Compound & Symmetry & System & Method & Remark & Axial hyperfine parameter b of ⁹¹Zr (defined by A∥ = a + 2b) [MHz] \\
\hline
monoclinic ZrO$_{2}$ & P2$_{1}$/c & F–vacancy defect pair (FO–VO), charge 0, spin 1/2, on the O site with 4 Zr at a mean 2.21 Å and the O site with 3 Zr at a mean 2.09 Å, about C1 symmetry, nucleus: Zr with 6 O at 2.06 to 2.26 Å, 3.34 Å from the atom with the most spin & HSE06 & hardly checked against measurements for such a metal; the orbital term is left out, and may be large; the isotropic part lacks core polarization & -4.58 \\
monoclinic HfZrO$_{4}$ & Pc & vacancy–vacancy defect pair (VO–VO), polar orthorhombic phase, Hf and Zr in alternate (001) planes, charge +1, spin 1/2, on the O site with 1 Hf and 2 Zr at a mean 2.11 Å and the O site with 2 Hf and 2 Zr at a mean 2.19 Å, about C1 symmetry, nucleus: Zr with 6 O at 2.10 to 2.21 Å, with the most spin & DD-PBE0 on HSE06 geometries & the isotropic part lacks core polarization & -14.3 \\
alpha-quartz SiO2 & P3221 & Zr on Si's site next to a vacancy of O, charge +1, spin 1/2, about C1 symmetry, nucleus: Zr with 3 O at 1.89 Å, part of the defect, 3.03 Å from the atom with the most spin & PBEsol on HSE06 geometries & this charge is never the stable one; the isotropic part lacks core polarization & -24.3 \\
baddeleyite-type HfO$_{2}$ & - & Zr substituting for Hf (ZrHf), charge -1, spin 1/2, about C1 symmetry, nucleus: Zr with 7 O at 2.11 to 2.30 Å, part of the defect and with the most spin & r2SCAN on HSE06 geometries & hardly checked against measurements for such a metal; the orbital term is left out, and may be large; the isotropic part lacks core polarization; in a test radical the isotropic part was over 25% off the all-electron value & -10.7 \\
zircon (ZrSiO$_{4}$) & - & Zr vacancy (VZr), charge -3, spin 1/2, about Cs symmetry, nucleus: Zr with 8 O at 1.97 to 2.38 Å, 2.37 Å from the atom with the most spin & DD-PBE0 on HSE06 geometries & this charge is never the stable one; the state is in doubt; the isotropic part lacks core polarization & 0.35 \\